[GGA-PBE] GaAl6As7 in R3m, [0001], [1-100] shear strain component = +1.12%: electron effective mass m* = 0.10 m0
[GGA-PBEsol] Mg2Sc2AlGaO8 in Pm: electron effective mass m* = 0.44 m0
[SCAN] Cu2GaAlO4 in P-3m1: electron effective mass m* = 0.56 m0
[optB88-vdW] AlNbO4 in P-4m2, 8 GPa (remark: doubtful): electron effective mass m* = 0.74 m0
[GGA-PBEsol] InGa3O6 in R3, [0001] axis strained uniaxially by -0.75%: electron effective mass m* = 0.20 m0
[GGA-PBEsol] Hf2ZrTiO8 in I-42m, [110] axis strained uniaxially by +1% (remark: doubtful): electron effective mass m* = 2.58 m0
[r²SCAN] BaSnZr2O6 in Pmm2: electron effective mass m* = 0.79 m0
[PBE+D3(BJ)] Sn4S7Se in Cm, [001] axis strained uniaxially by -2%: electron effective mass m* = 0.37 m0
[r²SCAN] TiGeSiO6 in P2, -3% equibiaxial strain in (001) (remark: doubtful): electron effective mass m* = 3.15 m0
[GGA-PBE] MoS2, 2D form, uniaxial Δa/a_0 = -0.5%, with a the shortest lattice vector: electron effective mass m* = 0.46 m0
[GGA-PBE] rutile MgF2, [110] axis strained uniaxially by +0.8%: electron effective mass m* = 0.53 m0
[rSCAN] c-Na3SbS4 (remark: doubtful): electron effective mass m* = 0.86 m0
[LDA] Ga2SeS, 2D form, isotropic in-plane strain of -1%: electron effective mass m* = 0.46 m0
[PBEsol+U] TaNbP2O10 in Pm (remark: doubtful): electron effective mass m* = 8.24 m0
[r²SCAN] LaZnPO in P4/nmm, -0.5% equibiaxial strain in (100): electron effective mass m* = 0.26 m0
[GGA-PBE] SnGeO4 in I4_1md, +3% equibiaxial strain in (001): electron effective mass m* = 0.18 m0
[LDA] LiBS2 in P3m1 (remark: doubtful: the k-points may have missed a band edge, or a crossing of bands): electron effective mass m* = 0.40 m0
[PBEsol+U+D3] delafossite AuAlO2 in R-3m: electron effective mass m* = 0.53 m0
[optB88-vdW] Sn2GeSeTe2 in P-3m1 (remark: doubtful: the gap is so narrow that the bands may be inverted): electron effective mass m* = 0.11 m0
[GGA-PBEsol] Mg2TiHfO6 in R3 (remark: doubtful): electron effective mass m* = 3.66 m0
[GGA-PBEsol] Hf3GeO8 in Cmmm (remark: doubtful): electron effective mass m* = 0.75 m0
[rev-vdW-DF2] AlB3N2P2 in Pmm2: electron effective mass m* = 0.51 m0
[GGA-PBE] Zr2N2O in I4/mmm (remark: doubtful): electron effective mass m* = 0.34 m0
[PBE+D3] BaSnO3 in R32: electron effective mass m* = 0.33 m0; vs measured: BaSnO3 (phase not stated): electron mass = 0.19 m_e (film, La-doped, extrapolated to conduction band minimum, IR spectroscopy and ellipsometry)